Crystal & Space group & System & Functional & Work function [eV] \\
\hline
MoSi₆W₂ & C222 & (001)-oriented surface, d_slab = 6.6 Å & hybrid DFT (HSE06) & 4.41 \\